Li₃PTeSe₃ [Cm]; HSE06; formation energy per atom -0.79 eV atom⁻¹
In₄NAs₂P [R3m]; MS-PBEl (remark: doubtful: it includes the strain energy of another functional's geometry); formation energy per atom 0.03 eV atom⁻¹
IrPdCuGa [F-43m]; rev-vdW-DF2; formation energy per atom -0.27 eV atom⁻¹
CdScAlSe₃Te [P1]; MACE-MPA-0 (machine-learned potential); formation energy per atom -0.91 eV atom⁻¹
TaNb3Pd8 [C2/m]; PBEsol; formation energy per atom -0.47 eV atom⁻¹
ZnAlPS [R3m]; PBEsol; formation energy per atom -0.71 eV atom⁻¹
LaPt₂Au [P4/mmm]; vdW-DF3-opt1; formation energy per atom -0.76 eV atom⁻¹
Rb₂Mg₂H₄ClF [I4/mmm]; PET-MAD-S 1.6 (machine-learned potential); formation energy per atom -1.10 eV atom⁻¹